Computed values

Q: What does SevenNet-0 (machine-learned potential) give for CaGaAsO (P6$_{3}$mc) (remark: without LO-TO splitting)?
A: The highest zone-center phonon frequency is 522 cm⁻¹.